First-principles data

splitting of RhCl(PF₃)₂* into RhCl(PF₃)* and PF₃* on the (111) face of rhodium with preadsorbed zinc at 15.9 × 10¹⁴ cm⁻², surface cell area 1.57 nm² by rev-vdW-DF2 (remark: this method missed its lab check on clean surfaces' barriers; no saddle was found on the path) -> E_a,app along the proposed path (gas-phase reactant as reference) -1.32 eV, highest energy along the proposed pathway minus the clean-surface value, both relative to the gas phase 1.87 eV
the reaction Al(CH3CH(CH2)CH3)3* → Al(CH3CH(CH2)CH3)2* + CH3CH(CH2)CH3* on Al-terminated θ-CuAl2(001) precovered with 1.6 hfac per nm², 1.83 nm² cell, hfac: hexafluoroacetylacetonate by RPBE//rev-vdW-DF2 (remark: the barrier may be far too high, as the top wasn't joined to the reactant; no saddle, as the path falls straight to the products) -> E_a,app along the proposed path (gas-phase reactant as reference) 2.67 eV
SiFI₃* → SiFI₂* + I* on Si-terminated HfSi(210) (b < c < a) by RPBE//rev-vdW-DF2 (remark: it probably has a faster way to split; no saddle, as the path falls straight to the products) -> E_a,app along the proposed path (gas-phase reactant as reference) -1.10 eV
SiH₃CH₃* → SiH₂CH₃* + H* on Cl-precovered, Si-terminated NbSi₂(10-12) (9.1 Cl/nm²), surface cell area 1.53 nm² by rev-vdW-DF2 (remark: this method missed its lab check on clean surfaces' barriers; the layer has a lower arrangement that the search missed; the surface itself rearranges; the layer rearranges into a higher form than its reference, and a lower one may exist; the search may have missed a lower arrangement of the layer; may include a further rebuilding of the surface; the barrier may be far too high, as the top wasn't joined to the reactant; getting through the layer probably has a higher barrier; no saddle, as the path falls straight to the products) -> E_a,app along the proposed path (gas-phase reactant as reference) 0.07 eV